DFT results

crystal	symmetry	theory	formation energy [eV per atom]
W3Zr2B14	P-6m2	r²SCAN	-0.46